When Ca₂Ge₇O₁₆ in P4̄b2 is calculated with DD-r²SCANH with spin-orbit coupling, the theoretical electronic band gap is 6.73 eV. When it is measured, the optical gap is 5.5 eV (powder, diffuse reflectance). We ran r²SCAN+rVV10 on the (0001) surface of Ba5Ta4O15 in P-3m1 and found that its semi-local DFT electron affinity (EA) is 1.58 eV and its IE (semilocal DFT) is 5.16 eV. We ran r²SCAN+rVV10 on BaLa₃Te₄ in Cmmm and found that its modulus of rigidity is 26 GPa and its Young's modulus (Y) is 67 GPa. We ran r²SCAN on AgFeS2 in I-42d and found that its mass density is 4.55 g/cm3, its ΔE vs. competing phases is -30 meV/atom and its energy of cohesion is 3.80 eV per atom. Experiment gives it a density of 4.53 g/cm³ (chalcopyrite).